Simulation summary

| compound | case | method | remark | result |
|---|---|---|---|---|
| a-InGaZnO₄ | O atom (bonded to 2 Ga and 2 Zn; 3.32 Å from the defect) at interstitial H (charge +1; as a hydroxyl; nearest metals Ga at 2.4 Å, In at 2.6 Å, Ga at 2.8 Å, Ga at 2.9 Å and Zn at 3.0 Å) | r2SCAN meta-GGA | not checked against measurements; a learned potential made the glass; includes a lasting rearrangement of the glass; without the cell's charged background, about 0.2 eV higher per unit of positive charge; with the core hole its sign may differ | initial-state contribution to the O 1s binding energy shift from the average over O atoms in the defect-free film 0.66 eV; initial-state ΔBE(O 1s) vs. the same atom without the defect 0.72 eV |
| α-cristobalite SiO2(101) with 4.9 single silanols per nm² | etch step (*O)3SiBr + H2O(g) → (*O)2SiBr(OH) + *OH (H2O breaking the Si-O back bond), 1.63 nm² cell | RPBE//r2SCAN+rVV10 | not checked against measurements | pre-reaction adsorption energy (negative = favorable) -0.30 eV; relative energy of the product (separated reactants = 0) 1.75 eV; ΔEr for the best of the sites examined (separated reactants to product) 0.28 eV |